DFT-r2SCAN predicts that Nb$_{4}$VSn$_{2}$ [R$\bar{3}$m, No. 166] has a cell length a of 4.733 Å, a lattice parameter c of 20.05 Å, a density of 8.456 g/cc, an avg. NN distance r$_{NN}$ of 2.762 Å and a minimum interatomic distance of 2.692 Å.

DFT-r2SCAN gives Sb$_\text{Si}$ (site 3 of 3) in Co$_{2}$Ni$_{3}$Si$_{10}$ [I4/mmm, No. 139] (5% Sb doping) a cell length a of 3.815 Å, a lattice parameter c of 27.01 Å, an avg. dopant–NN distance (4 neighbors) of 2.450 Å and a ΔV/V (per-atom volumes) of 3.324 %.

DFT-r2SCAN gives CrRh$_{2}$ [Cmcm, No. 63] a cell length a of 2.668 Å, a lattice parameter b of 13.74 Å, a lattice parameter c of 4.231 Å, a density of 11.04 g/cc, an avg. NN distance r$_{NN}$ of 2.604 Å and a minimum interatomic distance of 2.591 Å.

DFT-HSE06 gives strontium molybdate [P2$_{1}$/c, No. 14] a cell length a of 7.154 Å, a lattice parameter b of 7.553 Å, a lattice parameter c of 8.788 Å and an angle between the a and c axes of the conventional cell of 126.9 degrees.

DFT-r2SCAN gives P$_\text{Ge}$ (site 2 of 2) in ordered Ge$_{0.25}$Si$_{0.75}$ [P31m, No. 157] (5.56% P doping) a cell length a of 6.701 Å, a lattice parameter c of 6.368 Å, an avg. dopant–NN distance (4 neighbors) of 2.358 Å and a ΔV/V (per-atom volumes) of -0.352 %.

DFT-PBEsol predicts that Rh4Co [C2/m] has a cell length a of 8.744 Å, a lattice parameter b of 2.650 Å, a lattice parameter c of 6.455 Å, a density of 12.06 g/cc, an avg. NN distance r$_{NN}$ of 2.598 Å and an angle between the a and c axes of the conventional cell of 120.0 degrees.

r2SCAN+rVV10 predicts that Pb substituting for Nb in 1T-NbSe2 [P-3m1] (11.1% Pb) has a cell length a of 3.601 Å, a lattice parameter c of 6.130 Å, an avg. dopant–NN distance (6 neighbors) of 2.797 Å and a ΔV/V (per-atom volumes) of 3.852 %.

DFT-r2SCAN gives Hg$_\text{Zn}$ in BaAg$_{2}$Zn$_{2}$ [I4/mmm, No. 139] (substituted fraction x = 1/10) a cell length a of 4.828 Å, a lattice parameter c of 10.09 Å, an avg. dopant–NN distance (5 neighbors) of 2.940 Å and a ΔV/V (per-atom volumes) of 1.543 %.

DFT-r2SCAN gives Ti$_{5}$VC$_{3}$N$_{3}$ [Pm, No. 6] a cell length a of 4.247 Å, a lattice parameter b of 4.244 Å and a lattice parameter c of 6.745 Å.

DFT-r2SCAN predicts that Se$_\text{Cu}$ (site 2 of 2) in BaCu$_{3}$O$_{4}$ [Cmmm, No. 65] (substituted fraction x = 1/12) has a cell length a of 5.571 Å, a lattice parameter b of 11.05 Å, a lattice parameter c of 3.935 Å, an avg. dopant–NN distance (4 neighbors) of 2.057 Å and a ΔV/V (per-atom volumes) of 1.324 %.

DFT-HSE06 gives BiSb$_{3}$S$_{6}$ [P2$_{1}$/m, No. 11] a cell length a of 11.50 Å, a lattice parameter b of 3.866 Å and an angle between the a and c axes of the conventional cell of 101.8 degrees.

DFT-PBEsol predicts that Mn substituting for Fe (next to 6 Al and 2 Ga) in Fe4GaAl3 [Pmmm] (1 in 16) has a cell length a of 2.856 Å, a lattice parameter b of 4.030 Å, a lattice parameter c of 8.061 Å, an avg. dopant–NN distance (8 neighbors) of 2.525 Å and a ΔV/V (per-atom volumes) of 0.530 %.